[PET-OMAD-S (machine-learned potential)] Ru₃Cu [Pmm2, orthorhombic]: bulk modulus B = 277 GPa
[MACE-MPA-0 (machine-learned potential)] Ta3Nb3Ru2C4 [P-3m1], +1% uniaxial strain along [1-100]: E_strained − E_unstrained = 1.242 meV per atom, σ (uniaxial, tension positive) = 3.035 GPa